DFT results

Compound	Symmetry	Functional	Remark	ω<sub>max</sub>(Γ) [cm^-1]
Mg<sub>2</sub>Sr<sub>3</sub>Zn<sub>7</sub>	No. 12	DFT-PBEsol	without LO-TO splitting	248
Ta5Pt	Cmmm	MACE-MPA-0 (machine-learned potential)	without LO-TO splitting	162